Simulation summary

Q: What does DD-r2SCAN give for the B-Mg pair (B_Si–Mg_Si) in beta-trisilicon tetranitride (charge-state-specific ground-state geometry) (remark: the supercell may bias an open shell's anisotropy; not checked against measurements)?
A: The slope of the formation energy with tensile biaxial strain in the (001) plane (charge 0) is -331 meV/%, the slope of the formation energy with tensile strain under uniaxial stress along [100] (charge 0, minimum over orientations) is -140 meV/% and the slope of the formation energy with tensile strain under uniaxial stress along [100] (charge 0, maximum over orientations) is -24 meV/%.